Computed values

HSE06, as a correction to r2SCAN gives an alpha-SrSiO3(10-1) slab in C2/c an electron affinity by HSE06 of 1.58 eV and an ionisation energy by HSE06 of 8.00 eV.
HSE06, as a correction to r2SCAN predicts that a La2CrO6(20-1) slab in C2/c has an electron affinity by HSE06 of 3.84 eV and an ionisation energy by HSE06 of 7.38 eV.
HSE06, as a correction to r2SCAN gives the (10-1) surface of Sr2SmNbO6 in P21/c (remark: about 1.2 eV less on a face of like energy; 4f levels left out) an electron affinity by HSE06 of 1.75 eV and an ionisation energy by HSE06 at the most stable face of 6.59 eV.
HSE06, as a correction to r2SCAN predicts that the (111) surface of Cu2CdSiTeS3 in Cm (remark: a learned potential puts a cut that couldn't be used 0.12 J/m² lower) has an electron affinity by HSE06 of 4.00 eV and an ionisation energy by HSE06 at the most stable face of 5.71 eV.
HSE06, as a correction to r2SCAN predicts that a Sn2Ta2O7(010) slab in Cmc21 has an electron affinity by HSE06 of 3.91 eV and an ionisation energy by HSE06 at the most stable face of 6.74 eV.
HSE06, as a correction to r2SCAN predicts that the (110) surface of Pb2MgTeO6 in Fm-3m (remark: about 1.2 eV less on a face of like energy; the crystal distorts in a learned potential) has an electron affinity by HSE06 of 2.76 eV and an ionisation energy by HSE06 at the most stable face of 6.98 eV.
HSE06, as a correction to r2SCAN gives a hexagonal delafossite CuScO2(10-10) slab an electron affinity by HSE06 of 2.06 eV and an ionisation energy by HSE06 at the most stable face of 5.72 eV.
HSE06, as a correction to r2SCAN+U gives a BaNiTeO6(0001) slab in P312 (remark: a learned potential puts a cut that couldn't be used 0.21 J/m² lower) an electron affinity by HSE06 of 1.67 eV and an ionisation energy by HSE06 of 4.82 eV.
HSE06, as a correction to r2SCAN predicts that the (0001) surface of La4Ti3O12 in R-3 has an electron affinity by HSE06 of 1.48 eV and an ionisation energy by HSE06 of 6.13 eV.
HSE06, as a correction to r2SCAN gives a Zn3W2O9(101) slab in P21/m an electron affinity by HSE06 of 2.81 eV and an ionisation energy by HSE06 of 8.06 eV.
HSE06, as a correction to r2SCAN gives an orthorhombic GdScO3(100) slab (remark: edges about 0.3 eV deeper on a face of like energy) an electron affinity by HSE06 of 0.88 eV and an ionisation energy by HSE06 of 7.06 eV.
HSE06, as a correction to r2SCAN gives a PbHfO3(001) slab in Pbam an electron affinity by HSE06 of 1.32 eV and an ionisation energy by HSE06 of 5.23 eV.